Calculated properties

Al3GaIn2N6 (P3m1, trigonal), neutral gallium on the indium site (site 1 of 2), 36-atom cell, from the pure elements / MACE-MPA-0 (machine-learned potential) / formation energy: -1.54 eV
Ge3N8Si2Sn (Pm, monoclinic), neutral nitrogen vacancy (site 3 of 8), 42-atom cell / r2SCAN / calculated widest gap near the Fermi level: 0.985 eV / calculated gap between filled and empty levels: 0.263 eV